{"formula": "ordered Sr₀.₈Ca₀.₂S (100) surface", "sg": "I4/mmm", "case": "t_film = 6.3 Å", "xc": "BLYP", "EA [eV]": 2.31}
{"formula": "orthorhombic Sb₂Se₃", "sg": "Pnma", "case": "two-dimensional (2D) nanosheet, 2L", "xc": "r2SCAN+D4", "EA [eV]": 4.23, "measured": "Sb2Se3 (Pnma): electron affinity 4.15 eV"}